The (11-20) surface of hexagonal Hf₄AuSnN₂ in No. 187 (slab thickness = 8.1 Å) was studied in optPBE-vdW (remark: doubtful: it includes the strain energy of another functional's geometry), where its specific surface energy equals 1.72 J m⁻². The (100) surface of tetragonal SrCuSF in No. 129 (slab thickness = 17.5 Å) was studied in SG4, where its electron affinity (EA) equals 2.11 eV. Within DFT-PBEsol, a neutral He interstitial defect (Heᵢ) in trigonal RuTlTeO₆ in No. 149 (27-atom simulation cell) is found to have a density of states within about 0.4 eV of the Fermi energy of 0.411 states/eV per atom, a DOS spin polarization near EF of -14.11 %, a total spin magnetic moment of the cell of 3.649 Bohr magnetons and a max. atomic spin moment ms of 0.839 Bohr magnetons. The (110) surface of B2 GdAl in Pm-3m (5.1 Å film) was studied in DFT-HSE06 (remark: doubtful: it includes the strain energy of another functional's geometry), where its specific surface energy equals 1.01 J m⁻². Within optB88-vdW, N-site O (O_N) (site 2 of 3) in hexagonal Nb₄VN₅ in No. 187 (site fraction 1/20) is found to have a density of states within about 0.4 eV of the Fermi energy of 0.128 states/eV per atom. The (10-10) surface of CaNi2Ga in P63/mmc (7.1 Å film) was studied in DFT-PBEsol, where its work function equals 3.51 eV. Zn substituting for Ag in YAgS2 in P3m1 (1 in 9) was studied in DFT-r2SCAN, where its length of lattice vector a equals 4.016 angstrom, its lattice constant c equals 6.615 angstrom, its ⟨dNN⟩ (dopant site, 4-fold coordination) equals 2.392 angstrom and its relative change in volume per atom equals -1.112 %. Al-site Co (Co_Al) in tetragonal Sc₆Al₂CN in No. 139 (site fraction 1/6) was studied in DFT-r2SCAN, where its density of states within about 0.4 eV of the Fermi energy equals 0.410 states/eV per atom, its DOS spin polarization near EF equals -2.46 %, its total spin magnetic moment of the cell equals 1.942 Bohr magnetons and its max. atomic spin moment ms equals 2.091 Bohr magnetons. Within DFT-HSE06, Al substituting for Ge in YZrGe in I4/mmm (1 in 10) is found to have an energy of substitution of 1.48 eV. Within DFT-r2SCAN, Pb-site Sb (Sb_Pb) (site 1 of 3) in trigonal Pb₆S₂Se₃Te in No. 164 (site fraction 1/24) is found to have a length of lattice vector a of 4.371 angstrom, a lattice constant c of 21.35 angstrom, a ⟨dNN⟩ (dopant site, 6-fold coordination) of 2.915 angstrom and a relative change in volume per atom of 0.316 %. monoclinic Li₂HfZr₃N₆ in No. 8 was studied in DFT-r2SCAN (remark: doubtful), where its hole effective mass (harmonic mean over directions) equals 0.800 m₀. Within DFT-HSE06, the (100) surface of monoclinic Co₃PtNi₂ in No. 12 (slab thickness = 11.4 Å) (remark: doubtful: it includes the strain energy of another functional's geometry) is found to have a specific surface energy of 1.66 J m⁻².